| formula | functional | remark | result |
|---|---|---|---|
| C on S's site beside C on S's site in the same plane in free-standing monolayer 2H-MoS2 | rev-vdW-DF2 | a lower bound, as the guest's own compounds aren't counted; not checked against measurements | formation energy of the neutral defect under Mo-rich conditions, with C from graphite 4.75 eV; formation energy of the neutral defect under S-rich conditions, with C from graphite 7.43 eV |
| Zr_W+V_Se defect complex in free-standing 2H-WSe₂ single layer | r2SCAN+rVV10 | a lower bound, as the guest's own compounds aren't counted; not checked against measurements | formation energy E_f of the neutral defect in the W-rich limit, relative to hcp Zr 0.70 eV; formation energy E_f of the neutral defect in the Se-rich limit, relative to hcp Zr -0.11 eV |